First-principles data

Q: What does r²SCAN give for an In atom (bonded to 6 O; 2.59 Å from the defect) at interstitial H (charge -1; as a hydroxyl; nearest metals Ga at 2.4 Å, In at 2.6 Å, In at 2.6 Å, Zn at 3.0 Å and Ga at 3.2 Å) in amorphous InGaZnO4 quenched at 270 K/ps (remark: not checked against measurements; a learned potential made the glass; it may ionize in a larger cell; metals trap two of the electrons, and in HSE06 such forms are almost never as stable as charge +1; includes a lasting rearrangement of the glass; without the cell's charged background, about 0.2 eV higher per unit of positive charge; with the core hole its sign may differ)?
A: The ΔE_B(In 1s, initial state) with respect to the pristine-film In average is -0.01 eV and the In 1s binding energy shift in the initial-state approximation, relative to the same atom without the defect is 0.16 eV.

Task: estimate the ωB97M(2)//PBE0-D3(BJ) result for the gas-phase reaction NbPhCl4 → NbCl4 + Ph (remark: not checked against measurements).
Answer: enthalpy of bond dissociation at 298 K 213.7 kJ/mol